a substitutional Zr impurity at a lattice site 4.6 Å beneath the (111) surface of Pt was studied in rev-vdW-DF2 (remark: this method missed its lab check on pure metals), where its E<sub>sub</sub> (Zr replacing Pt, solid Zr and Pt as references) equals -4.39 eV.
Tc<sub>Si</sub> in zinc-blende SiGe [F-43m] (an ordered alloy, charge 0, spin 1/2, about D2d symmetry, nucleus: Si with 4 Ge at 2.40 to 2.41 Å, 3.93 Å from the atom with the most spin, mean of 4 alike) was studied in PBEsol on HSE06 geometries (remark: another electronic state than HSE06's; not a gapped ground state in this method), where its spin density integrated over the atom's Voronoi cell equals 0.010 electrons.
Within ωB97X-D3(BJ), the encounter complex in the gas-phase protolytic reaction of RhCl₃ with CH₃CH₂OH yielding Rh(CH₃CH₂O)Cl₂ and HCl (spin multiplicity 1) (remark: a ground state's spin is unsure) is found to have an entropy change from the isolated reactants at 298 K and 1 bar of -165.0 J/(mol K).
hydrogen interstitial in the subsurface region of θ-CuAl<sub>2</sub>(001) (Al-terminated) (1.4 H atoms/nm², most stable site 2.15 to 5 Å deep) was studied in rev-vdW-DF2 (remark: this method missed its lab check on pure metals), where its hydrogen absorption energy E<sub>abs</sub> referenced to gas-phase 1/2 H<sub>2</sub> (negative values are exothermic) equals 0.37 eV and its energy with respect to surface-adsorbed H equals 0.43 eV.
Within rev-vdW-DF2, an ordered monolayer of the alkyne C6H10 (R-C≡CH → RCC* + ½ H2, R = butyl) on pristine RuAl(110) (3.19 molecules per nm², 2 per cell) (remark: r2SCAN+rVV10's magnetism here may be an artefact) is found to have a number of gauche dihedrals in the tail chains of 0 per cell, an average number of bonds to the surface of 4 per molecule, a mean C_ads–Ru_surf bond length of 2.04 Å and a mean C_ads–Al_surf bond length of 2.38 Å.
An O atom (bonded to 2 Ga and 1 Zn; 3.62 Å from the defect) at interstitial H (charge -1; as a hydroxyl; nearest metals Ga at 2.3 Å, Ga at 2.4 Å, Ga at 2.6 Å, Ga at 2.7 Å and Zn at 3.1 Å) in amorphous gallium zinc oxide with an atomic Ga:Zn ratio of 5:1 was studied in HSE06 on r2SCAN geometries (remark: such values missed their lab check; a learned potential made the glass; metals trap two of the electrons), where its ¹⁷O quadrupole coupling constant (C_Q) equals 5.41 MHz.
the aqueous cleavage of the W-O bond of WO2(OH)-OWO2OH (a cluster model of WO3) by H3PO4 (6 further explicit waters, etchant at 1 mol/L, a path on which the metal first binds the new group) was studied in ωB97M-V/SMD//B3LYP-D4 (remark: this method missed its lab check; the vibrations don't confirm a saddle; includes the metal's uptake of water; the metal may hold too few waters; forms with a further bridge, which can be much lower, were left out), where its electronic energy ΔE of the second TS (rupture of the W–O bond) measured from the separated reactants equals -108.6 kJ/mol.
Within DFT (r2SCAN), V<sub>O</sub>–Si<sub>La</sub> in hexagonal La<sub>2</sub>O<sub>3</sub> [P-3m1] (charge +3, at a 4-fold site of O, 6-fold site of O and a 4-fold site of O, C1 symmetry, local vibrational mode: the 2nd highest of 4) (remark: its lab check passed, but had no case like this) is found to have a ²⁸Si→³⁰Si isotope shift of the harmonic frequency for the defect's Si atom of -12.7 cm⁻¹.
An ordered monolayer of the thiol C10H5F17S (R-SH → RS* + ½ H2, R = 1H,1H,2H,2H-perfluorodecyl) on clean copper (110) surface was studied in r2SCAN+rVV10 on rev-vdW-DF2 geometries (remark: this kind of calculation missed its lab check; without the metal adatoms that real thiolates bind), where its most stable coverage by energy per molecule (among 2.79, 3.19 and 3.72) equals 2.79 molecules/nm².
Within r2SCAN+rVV10, the band of the Si-O stretch of O bonded to Mg and Si (the lower in wavenumber of 2 such; one mode per cell) at the reacting site before the step Mg-O-H* + HfCl4 → Mg-O-HfCl3* + HCl (earlier: MgCp2 binds at O-H and loses Cp as CpH, then H2O replaces the grafted group's Cp with OH, releasing CpH) on α-cristobalite SiO<sub>2</sub>(101) with a single-silanol density of 4.9 nm⁻² (1.6 nm² cell) (remark: such values missed their lab check in r2SCAN+rVV10; other bonds also changed, which the equation doesn't show) is found to have a vibrational frequency in the harmonic approximation of 1054 cm⁻¹ and an ω<sub>harm</sub> (D in place of H) of 1053 cm⁻¹.
An O atom (neighbours Ga at 1.80 Å (which has 4 O), In at 2.15 Å (6 O), In at 2.22 Å (6 O); 2.6 Å from the defect) at an O vacancy (charge 0; the missing O was bonded to 1 In, 2 Ga and 1 Zn; nearest metals Ga at 1.8 Å, In at 1.8 Å, Zn at 2.5 Å, Ga at 2.5 Å and Ga at 3.5 Å) in amorphous In-Ga-Zn oxide (In:Ga:Zn = 3:2:1) was studied in LAK on r2SCAN geometries (remark: such values missed their lab check; a learned potential made the glass), where its ¹⁷O quadrupole coupling constant (C_Q) equals 5.16 MHz and its electric field gradient asymmetry parameter equals 0.87.
Be<sub>C</sub> in Si<sub>2</sub>CN<sub>4</sub> [Aea2] was studied in G0W0@r2SCAN + r2SCAN relaxation energies (remark: an unsure finite-size correction; the host's gap may be too narrow; not converged with the cell's size; not checked against measurements), where its (4+/3+) charge transition level above the VBM equals 1.17 eV.
An O atom (bonded to 3 Ga at 1.85 to 1.90 Å) (the highest in coupling of 3 such) in amorphous indium gallium oxide with an atomic In:Ga ratio of 1:5 (defect-free, quenched sample 7) was studied in DFT (r2SCAN) (remark: such values missed their lab check; a learned potential made the glass), where its ¹⁷O quadrupole coupling constant (C_Q) equals 6.21 MHz and its electric field gradient asymmetry parameter equals 0.09.
Within LAK on r2SCAN geometries, an O atom (bonded to 2 Ga and 1 Zn; 2.87 Å from the defect) at an O vacancy holding one H (charge -1; as H on metal; the missing O was bonded to 3 Ga; nearest metals Ga at 1.5 Å, Ga at 2.0 Å, Zn at 2.7 Å, Ga at 2.8 Å and Zn at 3.4 Å) in amorphous gallium zinc oxide with an atomic Ga:Zn ratio of 2:1 (remark: such values missed their lab check; a learned potential made the glass; metals trap two of the electrons) is found to have a ¹⁷O quadrupole coupling constant (C_Q) of 4.90 MHz.
Within HSE06 ΔSCF on r2SCAN+rVV10 geometries, a surface Hf atom (bonded to 6 O, and to Si of the adsorbate; 1.1 Å below the adsorbate-free surface's top heavy atom) beside the adsorbed product of the step SiCl3* → SiCl2* + Cl* (earlier: Si2Cl6 dissociates at its bond to SiCl3; SiCl3 = trichlorosilyl) on bare monoclinic HfO2(-111) (coverage 0.76 per nm²) (remark: its lab check passed, but had no case like this; its calibration, in a metal, may not carry over; the product may have lower forms; less sure for a transition metal in a compound) is found to have an E<sub>B</sub>(Hf 4f7/2) (adsorbate-free surface E<sub>vac</sub> = 0, calibrated to one experimental line) of 21.55 eV.
An O atom (bonded to 1 In and 2 Zn; to 2 In and 2 Zn without the defect; 2.39 Å from the defect) at an O vacancy holding two H (charge +2; as one H on metal and a hydroxyl; the missing O was bonded to 4 In; nearest metals In at 2.2 Å, In at 2.2 Å, In at 2.5 Å, Zn at 3.0 Å and In at 3.1 Å) in amorphous multicomponent oxide with In, Ga and Zn cations in a mole ratio of 2:1:3 was studied in DFT (r2SCAN) (remark: such values missed their lab check; a learned potential made the glass; includes a lasting rearrangement of the glass), where its ¹⁷O quadrupole coupling constant (C_Q) equals 4.32 MHz and its electric field gradient asymmetry parameter equals 0.69.
Within hybrid DFT (HSE06), Fe on Ga's site next to Zn on Ga's site in beta-Ga2O3 [C2/m] (charge 0, spin 2, on the Ga site with 4 O at a mean 1.84 Å and the Ga site with 6 O at a mean 2.00 Å, about C1 symmetry, nucleus: O with 1 Fe at 1.75 Å, 1 Zn at 2.03 Å and 1 Ga at 2.05 Å, 1.75 Å from the atom with the most spin) is found to have an isotropic ¹⁷O HFCC of -7.23 MHz, a ¹⁷O anisotropic HFCC A<sub>aniso</sub> (A∥ = A<sub>iso</sub> + 2A_aniso) of 9.37 MHz, a nuclear quadrupole coupling constant of ¹⁷O of -7.12 MHz, an asymmetry parameter η of 0.55, a spin density integrated over the atom's Voronoi cell of 0.041 electrons and a spin-up minus spin-down s occupation in the atom's PAW sphere of 0.003 electrons.
Within G0W0@ωB97X-D3(BJ)//ωB97X-D3(BJ), gaseous InCl(OiPr) (name: chloro(isopropoxo)indium) (remark: not checked against measurements) is found to have a vertical ionization energy from occupied level 7 (counted from the HOMO, degenerate levels as one) of 12.4 eV, a vertical ionization energy from occupied level 8 (counted from the HOMO, degenerate levels as one) of 12.8 eV, a vertical ionization energy from occupied level 9 (counted from the HOMO, degenerate levels as one) of 13.0 eV, a vertical ionization energy from occupied level 10 (counted from the HOMO, degenerate levels as one) of 14.0 eV, a vertical ionization energy from occupied level 11 (counted from the HOMO, degenerate levels as one) of 14.2 eV and a vertical ionization energy from occupied level 12 (counted from the HOMO, degenerate levels as one) of 15.0 eV.
inward F diffusion at Mo(100) (the most weakly bound atom of an adsorbed layer of 10.1 F atoms/nm² (8 per cell), with the others left on the surface, from its most stable site on the surface to that up to 2.15 Å deep) was studied in BEEF-vdW + harmonic transition-state theory on rescaled rev-vdW-DF2 geometries and vibrations (remark: not checked against measurements; a lower route may have been missed; the saddle leads to a state with another adatom moved), where its log₁₀ k (T = 200 °C, k in s⁻¹) equals -32.7, its log₁₀ k (T = 300 °C, k in s⁻¹) equals -24.8 and its log₁₀ k (T = 400 °C, k in s⁻¹) equals -19.3.
Within r2SCAN+rVV10//rev-vdW-DF2, the reaction CoCp(CO)2* → Co(CO)2* + (Cp)* on Si-terminated CoSi2(111) precovered with 2.0 (Cp) per nm² (1.49 nm² cell) (remark: the same calculation in rev-vdW-DF2 missed its lab check on clean surfaces' barriers; the layer rearranges into a higher form than its reference, and a lower one may exist; the search may have missed a lower arrangement of the layer; DFT didn't follow the whole path; the clean surface's value is doubtful) is found to have a ΔE<sub>TS</sub> relative to the clean surface (gas-phase reference for both) of 1.14 eV.
Within HSE06 on r2SCAN+rVV10 geometries, a SnS<sub>2</sub>-supported ZrSSe layer (S-Zr-Se upward) in AbC BaC registry (sites lettered from the bottom, anions in capitals, strained to a common lattice) (remark: not checked against measurements) is found to have a theoretical energy gap of 1.31 eV.
Within LAK ΔSCF on r2SCAN geometries, a Ga atom (neighbours O at 1.84, 1.88 and 1.92 Å; H at 1.53 Å; nearest metal In at 3.15 Å; 1.53 Å from the defect) at an O vacancy holding two H (charge 0; as two H on metals; the missing O was bonded to 1 In and 2 Ga; nearest metals Ga at 2.0 Å, Ga at 2.1 Å, In at 2.4 Å, In at 2.9 Å and Ga at 3.6 Å) in amorphous indium gallium oxide with an atomic In:Ga ratio of 2:1 (remark: not checked against measurements; a learned potential made the glass) is found to have a core-electron binding energy shift ΔCEBE of Ga 2p from the Ga mean in the defect-free film of -0.06 eV.
Within PBEsol on HSE06 geometries, Fe<sub>Ga</sub>–Al<sub>Ga</sub> in alpha-GaN (charge 0, spin 5/2, about C1 symmetry, nucleus: Ga with 4 N at 1.94 to 1.96 Å, 3.17 Å from the atom with the most spin) is found to have a ⁶⁹Ga quadrupole coupling constant of 4.39 MHz and a spin density integrated over the atom's Voronoi cell of 0.013 electrons.
Within CCSD(T)//ωB97X-D3(BJ), the protolytic elimination of HBr from TaBr<sub>2</sub>F<sub>3</sub> + HF to form TaBrF<sub>4</sub> in the gas phase (remark: the same calculation in ωB97M-V missed its lab check on transition metals' reaction enthalpies) is found to have an enthalpy of reaction at 298 K of -31.2 kJ/mol.